zinc blende AsGa (uniaxial [111] strain of +3.6%) was studied in r²SCAN, where its lowest optical-branch frequency at the BZ center (negative for an imaginary mode) equals 247.4 cm⁻¹. Within r2SCAN+SOC, ScHf3Zr2 (space group P-62m) is found to have a V/N of 22.9 Å^3/atom. CaPt2SnTi (space group No. 119) (lattice parameters set to CaTiPt2Al values) was studied in PBEsol, where its D(E) averaged from about 0.2 eV below to about 0.2 eV above E_F equals 0.678 states/eV per atom. Within HSE06, Ag2CuPd (space group No. 139) is found to have a D(E) averaged from about 0.2 eV below to about 0.2 eV above E_F of 0.239 states/eV per atom, an isotropic shear modulus μ (Hill approximation) of 33.94 GPa, a VRH-averaged elastic modulus E of 92.64 GPa, an elastic tensor component C11 of 134.6 GPa, an elastic tensor component C12 of 104.3 GPa and an elastic tensor component C13 of 102.0 GPa. TiMo4Al3 (space group I4/mmm) (on the lattice of TiCu4Al3) was studied in r²SCAN (remark: without LO-TO splitting), where its highest Γ-point phonon frequency equals 440 cm⁻¹. Within HSE12, MnPt (space group No. 221) (lattice parameters set to NiMn values) is found to have a net magnetic moment μ of 2.37 μ_B/atom. BaNaO6Zr2 (space group No. 123) was studied in PBEsol, where its V/N equals 14.4 Å^3/atom. CdN2Ti (space group No. 166) was studied in MACE-MPA-0 (machine-learned potential), where its V/N equals 11.6 Å^3/atom. Within MACE-MPA-0 (machine-learned potential), LuN3Zr2 (space group No. 139) is found to have an isotropic shear modulus μ (Hill approximation) of 147.2 GPa, a VRH-averaged elastic modulus E of 363.6 GPa, an elastic tensor component C11 of 428.1 GPa, an elastic tensor component C12 of 157.5 GPa, an elastic tensor component C13 of 104.1 GPa and an elastic tensor component C33 of 473.8 GPa. BrCl4IRb2Se (space group No. 107) (sheared by +0.75% between the [100] and [001] axes) was studied in r²SCAN, where its mean nearest-neighbour (NN) spacing equals 2.758 Å, its shortest Se nearest-neighbour distance equals 2.424 Å and its maximum distance from Se to its first-shell neighbors equals 2.761 Å. IrNiPtV (space group No. 47) was studied in PBEsol, where its Poisson's ratio (Voigt–Reuss–Hill average) equals 0.289, its aggregate compressional wave velocity V_P equals 5.481 km/s, its transverse acoustic velocity v_T in polycrystalline form equals 2.986 km/s and its Debye temperature from elastic constants equals 421.5 K. Within r2SCAN+rVV10, NiCuZnAl (space group F-43m) is found to have a V/N of 12.0 Å^3/atom. Within r²SCAN, ordered Cd0.2Zn0.8O (space group No. 160) (remark: doubtful) is found to have a ⟨ε_∞⟩ of 5.248 and a static refractive index n(0) averaged over directions of 2.291. Within optB88-vdW, NaAgAlF6 (space group C2) is found to have a D(E) averaged from about 0.2 eV below to about 0.2 eV above E_F of 0.817 states/eV per atom. Ba2O6SeSr (space group No. 225) (lattice parameters set to Ba2CaSeO6 values) was studied in TM, where its calculated band-gap energy equals 3.49 eV. Within PBEsol, Y3Ag2 (space group Cmmm) is found to have a V/N of 25.4 Å^3/atom. Ag2SiSe3 (space group P21/c) (-1.2% uniaxial strain along [010]) was studied in r²SCAN, where its lowest optical-branch frequency at the BZ center (negative for an imaginary mode) equals 25.46 cm⁻¹. AuTa (space group No. 129) was studied in optB88-vdW, where its mean Fermi velocity ⟨v_F⟩ equals 4.979 10⁵ m/s. Cd2MgSSe2 (space group No. 156) was studied in PET-MAD-S 1.6 (machine-learned potential) (remark: without LO-TO splitting), where its highest Γ-point phonon frequency equals 273 cm⁻¹. Cu3Au-type Ni3Pt (+2% isotropic strain within the (110) plane) was studied in HSE06 (remark: doubtful: the cells may be in different spin or electronic states, so their differences needn't come from the stated change), where its D(E) averaged from about 0.2 eV below to about 0.2 eV above E_F equals 0.351 states/eV per atom, its spin polarization ratio near the Fermi energy equals -60.87 %, its highest spin moment of any atom equals 1.237 μ_B, its E_strain equals -62.79 meV/atom and its mean in-plane stress σ_∥ (positive = tensile) equals 5.219 GPa. Cu4Ni (space group No. 12) (lattice parameters set to Cu4Al values) was studied in PBEsol, where its D(E) averaged from about 0.2 eV below to about 0.2 eV above E_F equals 0.463 states/eV per atom, its polarization-averaged intraband plasma energy equals 6.344 eV and its directionally averaged resistivity–mean free path product equals 7.895 10⁻¹⁶ Ω m². ordered Mg0.5Zn0.5O (space group No. 115) (-4.5% isotropic strain within the (001) plane) was studied in r²SCAN, where its perpendicular strain ε_⊥ along the (001) normal equals 6.151 %. Sr2BeAs2 (space group Cmc21) was studied in WC, where its D(E) averaged from about 0.4 eV below to about 0.4 eV above E_F equals 0.092 states/eV per atom. Within r²SCAN, TaTiW (space group No. 74) (lattice parameters set to ZrTiW values) is found to have a D(E) averaged from about 0.2 eV below to about 0.2 eV above E_F of 0.951 states/eV per atom, a polarization-averaged intraband plasma energy of 3.308 eV and a directionally averaged resistivity–mean free path product of 13.51 10⁻¹⁶ Ω m².